{"compound": "TaVPt2", "space_group": "P4/mmm", "method": "DFT-LDA", "remark": "doubtful: it includes the strain energy of another functional's geometry", "formation energy referenced to the P4/mmm phases of VPt and TaPt [meV atom⁻¹]": -7.426}